Computed values

We ran GGA-PBEsol on W2C (space group P-31m, No. 162) and found that its average volume per atom is 12.3 A^3/atom.

When Fe4Nd2Ba2O11 (space group Cmmm, No. 65) is calculated with r2SCAN+U, the rigidity modulus is 84 GPa and the modulus of elasticity is 214 GPa.

We ran r2SCAN meta-GGA on a dilute solid solution of zirconium in beta-WB and found that its Zr solution enthalpy is -1.38 eV, its solution energy of Zr at the solubility limit is 0.77 eV and its change in supercell volume due to one Zr atom is 4.3 Å3.

When the (110) surface of CsSCN (space group Pnma, No. 62) is calculated with r2SCAN+rVV10, the γ_surf is 0.26 J/m2.

When half-Heusler NbCoSb (space group F-43m) is calculated with r2SCAN+rVV10, the rigidity modulus is 60 GPa and the modulus of elasticity is 162 GPa.

When a neutral manganese monovacancy in PdMnGe (space group P-62m, No. 189) (μ_Mn at the Mn-rich limit) is calculated with r2SCAN meta-GGA, the formation energy is 1.04 eV.

When a neutral oxygen monovacancy in V5Li9Si2O16 (space group P-1, No. 2) is calculated with r2SCAN+U, the ΔM_tot per vacancy is 0.00 μB.

We ran QSGW with the vertex on scheelite-type BaWO4 (space group I41/a) and found that its vertex-corrected QSGW band gap is 8.07 eV and its minimum vertical gap E_g,dir at the vertex-corrected QSGW level is 8.14 eV.

When IrP3O9 (space group P-1, No. 2) is calculated with HSE06 hybrid DFT, the calculated band gap is 4.29 eV.

When Mo12CN9 (space group Imm2, No. 44) (treated as non-magnetic) is calculated with r2SCAN meta-GGA, the average volume per atom is 10.8 A^3/atom.

We ran r2SCAN meta-GGA on K3NdP2O8 (space group P21/m, No. 11) and found that its K_0 is 58 GPa.

When Al2CdO4 (space group R-3, No. 148) is calculated with HSE06 hybrid DFT, the calculated band gap is 4.49 eV.